Compound; Symmetry; System; Method; Remark; Energy of substitution [eV]
La₂Pd₄InAl; P3̄m1; substitutional Cd on the In site, 1 in 4; PET-OMat-S (machine-learned potential); -; 0.4
kotoite-type Mn₃B₂O₆; -; substitutional Se on the O site (site 1 of 2), 1 in 24; HSE; not the ground state; 5.1
La₂Pt₂In; P4/mbm; substitutional Al on the In site, 1 in 6; GGA-PBEsol; -; 0.4
SrAuSbSe₃; P2₁/m; substitutional Y on the Sr site, 1 in 4; r²SCAN; -; 0.1
BaSnO₃ (barium stannate); Imma; substitutional Na on the Ba site, 1 in 6; GGA-PBEsol; -; 5.0
Mg₂Cu₃Ge; R3̄m; substitutional Si on the Ge site, 1 in 4; TM; doubtful: it includes the strain energy of another functional's geometry; -0.3
In₃Al₅P₈; R3m; substitutional Si on the P site (site 1 of 8), 1 in 24; GGA-PBEsol; -; 1.9
La₁₀Ge₃As₃; P6̄2m; substitutional Si on the Ge site, 1 in 6; MACE-MPA-0 (machine-learned potential); -; 0.4
beta-tellurium monoiodide; -; substitutional Sb on the Te site (5-fold site), 1 in 12; DFT-LDA; doubtful: it includes the strain energy of another functional's geometry; 0.2
D022 NbPd₃; -; substitutional Hf on the Nb site, 1 in 9; HSE; -; -1.8
In₂S₃ (indium sulfide); P1; substitutional Sb on the S site (site 2 of 3), 1 in 21; r2SCAN+D3(BJ); doubtful: this method may have relaxed the cell to another structure than the given one; 2.7
zinc-blende SiGe; F-43m; Nb substituting for Si, 1 in 27; r²SCAN; doubtful; 2.8
MgAg2InF7; Imma; Tl substituting for In, 1 in 4; WC; doubtful: it includes the strain energy of another functional's geometry; 2.8
orthorhombic copper germanium selenide; -; substitutional P on the Cu site, 1 in 10; SOGGA11; doubtful: it includes the strain energy of another functional's geometry; 2.3
MgAl₂Se₄; P4̄2m; substitutional In on the Al site, 1 in 8; SG4; -; 0.7
Si₈CGe₇; Pmm2; substitutional Ga on the Si site (site 4 of 6), 1 in 16; DFT-LDA; doubtful: it includes the strain energy of another functional's geometry; 0.6
K2NiF4-type Ba₂ZrO₄; -; substitutional Ca on the Ba site, 1 in 10; GGA-PBEsol; -; 0.4
Mg3Cd2HgS6; P3m1; Ga substituting for Hg, 1 in 4; r²SCAN; -; -0.3
Pb₃Sn₂S₃Se₂; Cm; substitutional As on the Se site (next to 6 Pb), 1 in 6; DFT-LDA; doubtful: it includes the strain energy of another functional's geometry; 1.6
Au₂Sb; P6₃/mmc; substitutional Ga on the Sb site, 1 in 8; HSE; -; -0.3
Fe₂CoNi₉; P4/mmm; substitutional Al on the Co site, 1 in 4; MACE-MPA-0 (machine-learned potential); -; -1.8
B1 indium arsenide; -; substitutional Bi on the As site, 1 in 16; r2SCAN+SOC; doubtful: it includes the strain energy of another functional's geometry; 0.4
BeZnSi₂As₄; I4̄; substitutional Hg on the Zn site, 1 in 4; GGA-PBEsol; -; 0.9
Sc₂Zn₃In₃; Pmmm; substitutional Lu on the Sc site, 1 in 8; HSE; -; 0.1
Ru₂Si; Pnma; substitutional Co on the Ru site (site 2 of 2), 1 in 16; rev-vdW-DF2; doubtful: it includes the strain energy of another functional's geometry; 0.0
Pt₅Sn₂; P4/mmm; substitutional Pd on the Pt site (12-fold site), 1 in 20; SevenNet-0 (machine-learned potential); -; -0.3
Pb₇S₅Se₂; C2/m; substitutional Bi on the Pb site (site 1 of 4), 1 in 21; MACE-MPA-0 (machine-learned potential); -; 0.6
Ba₄Ga₂O; P2₁/m; substitutional Si on the Ga site (7-fold site), 1 in 8; PET-OMat-S (machine-learned potential); -; 0.1
beta-molybdenum disilicide; -; substitutional Ir on the Si site, 1 in 18; HSE; doubtful: it includes the strain energy of another functional's geometry; 1.7
LaPdCd; P31m; substitutional Au on the Pd site (next to 3 Cd and 6 La), 1 in 9; r²SCAN; -; 0.0
Cu₂ZrTe₃; C2/m; substitutional P on the Te site (next to 2 Cu and 2 Zr), 1 in 12; r²SCAN; -; 0.7
Sc₄PSe₂S; P2/m; substitutional Cl on the S site, 1 in 4; GGA-PBEsol; -; 1.5